Simulation summary

Compound, Space group, Theory, Calculated band gap [eV]
MgV4AlC2, P-6m2, DFT-r2SCAN, 0.00
Y2BiRuO8, Cmmm, DFT-r2SCAN, 0.27
PdTi4S8, R-3m, DFT-HSE06, 0.00
SrUTaO6, P-31c, r2SCAN+U, 2.35
K2AgNpCl8, P2/m, DFT-HSE06, 1.36
SrCd5Cl12, C2/m, DFT-HSE06, 5.00
In(SeO3)F, P21/m, DFT-HSE06, 4.46
Ba2Co(PO4)2, P21/c, DFT-HSE06, 4.89